GaN, vacancy-Sc pair (V_N–Sc_Ga), charge +2, spin 1/2, about Cs symmetry, nucleus: Sc with 3 N at 2.02 to 2.05 Å, part of the defect and with the most spin by DD-PBE0 on HSE06 geometries (remark: transition-metal guests' couplings missed their lab check) => a_iso(⁴⁵Sc) 165 MHz, ⁴⁵Sc dipolar hyperfine coupling constant T (A∥ = a_iso + 2T) 19.0 MHz
monoclinic ZrO₂, Ta-Sc pair (Ta_Zr–Sc_Zr), charge -1, spin 1/2, about C1 symmetry, nucleus: Sc with 7 O at 2.07 to 2.36 Å, part of the defect, 3.27 Å from the atom with the most spin by PBEsol on HSE06 geometries (remark: transition-metal guests' couplings missed their lab check) => a_iso(⁴⁵Sc) 1.59 MHz, ⁴⁵Sc dipolar hyperfine coupling constant T (A∥ = a_iso + 2T) 0.45 MHz